First-principles data

[DFT (r2SCAN)] CoCaH3 (space group Pm-3m): 3d orbital population per Co atom (occupied states) = 8.0, normalized first moment of the occupied Co 3d projected density of states about the VBM = -0.88 eV, 1s orbital population per H atom (occupied states) = 1.5, normalized first moment of the occupied H 1s projected density of states about the VBM = -4.83 eV
[r2SCAN+rVV10] C6H6Au2N4Sn (space group C2/c): 2p orbital population per C atom (occupied states) = 2.9, normalized first moment of the occupied C 2p projected density of states about the VBM = -4.17 eV, 2p orbital population per N atom (occupied states) = 3.6, normalized first moment of the occupied N 2p projected density of states about the VBM = -4.10 eV, 1s orbital population per H atom (occupied states) = 0.6, normalized first moment of the occupied H 1s projected density of states about the VBM = -4.50 eV
[r2SCAN+rVV10] C13H13Cl3CuN4O2 (space group P-1): 2p orbital population per N atom (occupied states) = 3.4, normalized first moment of the occupied N 2p projected density of states about the VBM = -5.72 eV, 1s orbital population per H atom (occupied states) = 0.5, normalized first moment of the occupied H 1s projected density of states about the VBM = -6.65 eV, 3p orbital population per Cl atom (occupied states) = 5.6, normalized first moment of the occupied Cl 3p projected density of states about the VBM = -1.68 eV
[DFT (r2SCAN)] Y8IrZn2 (space group C2/m): 4d orbital population per Y atom (occupied states) = 2.2, occupied Y 4d band center relative to the Fermi level = -1.50 eV, 5d orbital population per Ir atom (occupied states) = 8.0, occupied Ir 5d band center relative to the Fermi level = -2.90 eV, 3d orbital population per Zn atom (occupied states) = 9.9, occupied Zn 3d band center relative to the Fermi level = -7.28 eV